Calculated properties

initially bare AlN(10-10), after adsorbing 8.6 H per nm², reaction H(g) → H(surface), 0.93 nm² cell by rev-vdW-DF2//r²SCAN+rVV10 (remark: not checked against measurements) -> mean reaction energy (from zero up to this coverage) -3.25 eV
interstitial H near the interface of amorphous SiO2 on amorphous InGaZnO4 (model 2), 0.4 Å into the amorphous SiO2 from interface 2, bonded to 1 O at charge +1, bonded to 1 Zn at charge -1, Fermi level at the VBM of amorphous InGaZnO4, against H2 molecules by HISS (remark: one site in one model; its depth differs with its charge; not checked against measurements) -> formation energy (charge +1) -3.87 eV, formation energy (charge -1) 3.97 eV
B2 PdCu, r²SCAN geometry by LAK -> mean Fermi velocity 8.17 ×10⁵ m/s
gaseous YHEt2, name: diethylhydridoyttrium by r²SCAN-D4//ωB97X-D3(BJ) (remark: not checked against measurements) -> vertical ionization energy 7.68 eV, adiabatic ionization energy (the cation is rearranged) 7.07 eV, adiabatic electron affinity (the anion is rearranged) 0.54 eV, anion vertical detachment energy (the anion is rearranged) 0.89 eV
Sr-doped m-HfO2 (P21/c), 9.38 cat% Sr, with 4.69% compensating O vacancies, fully relaxed, single Hf29Sr3O61 SQS by PBEsol -> mean static permittivity (at fixed strain) 18.1, lowest principal static permittivity (at fixed strain) 15.7, middle principal static permittivity (at fixed strain) 18.7, highest principal static permittivity (at fixed strain) 19.9
α-cristobalite SiO2(101) with 4.9 single silanols per nm², surface O atom (bonded to Si, and to Hf of the adsorbate; 0.1 Å above the adsorbate-free surface's top heavy atom) beside the adsorbed product of the step O-Hf(MeCp)2(OMe)* + H2O → O-Hf(MeCp)2(OH)* + MeOH (earlier: Hf(MeCp)2Me(OMe) binds at O-H and loses Me as CH4), coverage 0.61 per nm² by HSE06 ΔSCF on r²SCAN+rVV10 geometries (remark: its lab check passed, but had no case like this; the product may have lower forms) -> core-level O 1s binding energy (from the vacuum level of the adsorbate-free surface, calibrated to one measured line) 536.42 eV, core-level O 1s binding-energy shift (relative to the substrate's own line) -1.53 eV
Zr2Sb in I4/mmm, tetragonal, r²SCAN geometry by r²SCAN + Boltzmann transport with a constant relaxation time (remark: this method missed its lab check on Hall coefficients for a constant mean free path; so anisotropic that a polycrystal's value can lie far from the mean) -> ordinary weak-field Hall coefficient at 295 K (negative if electron-like) (field along a) 8.46 ×10⁻¹⁰ m³/C, ordinary weak-field Hall coefficient at 295 K (negative if electron-like) (field along c) 0.474 ×10⁻¹⁰ m³/C, ordinary weak-field Hall coefficient at 295 K (negative if electron-like) (averaged over directions) 5.80 ×10⁻¹⁰ m³/C
uncovered (0001) face of ruthenium, O atom (in OH; bonded to H, and to 3 Ru of the surface) of the adsorbed product of the step H2O → OH* + H* (H2O dissociates at a bond to H), adsorption density 0.99 nm⁻² by r²SCAN on r²SCAN+rVV10 geometries (remark: the product may have lower forms) -> Bader charge of O (ground state) -1.20 e, Bader charge of O (with the core hole, counting its charge) -0.84 e, adsorbate's gain of Bader electrons with the core hole (which overstates the charge transfer) 0.50